First-principles data

Compound & Symmetry & System & Functional & Result \\
\hline
MoSi2-type Ti2Pd & - & -1.5% uniaxial strain along [100] & r²SCAN & density of states N(E) averaged over approximately E_F ± 0.2 eV 0.602 states/eV per atom; avg. Fermi velocity v_F 4.332 10⁵ m/s; strain-induced change in total energy 1.835 meV per atom; uniaxial normal stress (compression negative) -2.363 GPa \\
Si4GeSn3 & P2 & - & r2SCAN+SOC & density of states N(E) averaged over approximately E_F ± 0.2 eV 0.015 states/eV per atom \\
Ga3AlP2Sb2 & P3m1, No. 156 & - & GGA-PBEsol & density of states N(E) averaged over approximately E_F ± 0.2 eV 0.036 states/eV per atom; Hill-averaged shear modulus G_H 36.49 GPa; Young's modulus (Voigt–Reuss–Hill average) 92.13 GPa; second-order elastic constant C11 117.4 GPa; second-order elastic constant C12 43.30 GPa; second-order elastic constant C13 29.64 GPa \\
hexagonal WN & P-6m2, No. 187 & +1% biaxial strain in the (10-10) plane & r2SCAN+SOC & density of states N(E) averaged over approximately E_F ± 0.2 eV 0.524 states/eV per atom; avg. Fermi velocity v_F 6.715 10⁵ m/s \\
MgZrCo & Cmcm, No. 63 & - & vdW-DF3-opt1 & density of states N(E) averaged over approximately E_F ± 0.2 eV 0.683 states/eV per atom \\
PtAuBi3 & P21/m & on the lattice of NiAuBi3 & GGA-PBEsol & density of states N(E) averaged over approximately E_F ± 0.2 eV 0.430 states/eV per atom \\
β-Sn & I41/amd & - & MS0 & density of states N(E) averaged over approximately E_F ± 0.2 eV 0.466 states/eV per atom; avg. Fermi velocity v_F 12.96 10⁵ m/s; isotropically averaged Drude plasma energy 9.112 eV; basal-plane Drude plasma energy ħω_p 9.363 eV; intraband plasma frequency ω_p (E ∥ c) 8.589 eV; orientation-averaged ρλ product 8.481 10⁻¹⁶ Ω m² \\
Sc3HfSb2C2 & P3m1 & - & mBEEF & density of states N(E) averaged over approximately E_F ± 0.2 eV 0.464 states/eV per atom \\